DFT results

Calculations on the (100) La3GeS2 surface (Immm) (thickness t = 8.5 Å) with r2SCAN yield an average nearest-neighbor distance of 2.882 Å, a slab thickness between the outermost nuclei of 6.476 Å and a closest atom–atom distance of 2.821 Å.
Calculations on the (001) LuB12 surface (Fm-3m) (thickness t = 3.7 Å) with HSE06 yield a N(E) within ~0.2 eV of EF of 0.221 states/eV per atom.
Calculations on the (11-20) CdTiTeO6 surface (P312) (thickness t = 10.3 Å) with PBEsol yield a VBM depth below vacuum of 7.50 eV.
Calculations on the (001) TaNb2Mo2Si10 surface (Fmmm) (thickness t = 11.4 Å) with r2SCAN yield an average nearest-neighbor distance of 2.592 Å, a slab thickness between the outermost nuclei of 9.162 Å and a closest atom–atom distance of 2.571 Å.
With BEEF-vdW, we obtain for Sc2Sb2SeS5 (Pm) an enthalpy of formation of -1.11 eV per atom.
As measured, Ba5Ta4O15 (P-3m1) has a band gap of 4.06 eV (undoped). Calculations on hexagonal perovskite Ba5Ta4O15 with GW (G₀W₀@HSE06) yield a calculated largest Eg near the Fermi energy of 5.112 eV and a calculated energy of the lowest unoccupied state relative to the highest occupied state of 5.112 eV.
With MACE-MPA-0 (machine-learned potential), we obtain for Ta2Mo3 (P4/mmm) a lowest q = 0 optical phonon frequency ν_opt (minus sign if imaginary) of 45.89 cm-1.
Calculations on TaW2Mo (Fm-3m) with BEEF-vdW yield a N(E) within ~0.4 eV of EF of 0.450 states/eV per atom.
Calculations on Hf2Pd2Te7Cl (C2/m) (short dopant–dopant distance) with rVV10 yield a N(E) within ~0.4 eV of EF of 0.479 states/eV per atom and a pair interaction energy (negative = attractive) of -0.154 eV.
Calculations on the (010) Co5NiGa6 surface (Cmmm) (thickness t = 18.1 Å) with HSE06 (remark: doubtful: it includes the strain energy of another functional's geometry) yield a surface energy γ of 1.03 J m⁻².
With HSE06, we obtain for the (110) VPdAu surface (I4mm) (thickness t = 13.6 Å) an electron work function of 4.21 eV.
With LDA, we obtain for a neutral Ge-on-Si antisite (next to 1 Ge and 3 Sn) in ordered Sn0.25Si0.25Ge0.5 (P3m1) (32-atom supercell, referenced to the pure elements) (remark: doubtful: it includes the strain energy of another functional's geometry) a formation energy of -0.13 eV.
With PBEsol, we obtain for a (110) film of Nb4VC5 (about 9 Å thick ({321} on the underlying cubic axes), with Cr for the outermost Nb) a magnetic moment per atom of 0.08 Bohr magnetons per atom.
With HSE06, we obtain for Cu3AgCd2Si2Te8 (C2) a mass density of 5.713 g/cc, an average nearest-neighbor distance of 2.601 Å, a lattice parameter a of 8.780 Å, a lattice parameter b of 12.06 Å, a c of 8.788 Å and a lattice angle β of the conventional cell of 90.02 °.
Calculations on Zn substituting for Ga in NiGa4Al (I4/mcm) (1 in every 16 substituted) with r2SCAN yield a lattice parameter a of 6.212 Å, a c of 9.632 Å, a mean distance between the dopant and its 9 nearest neighbours of 2.689 Å and a change in cell volume per atom of -0.441 %.
Calculations on the (110) surface of Mn2IrSi (F-43m) (4.1 Å film) with HSE06 yield a calculated VBM–CBM gap of 0.00 eV.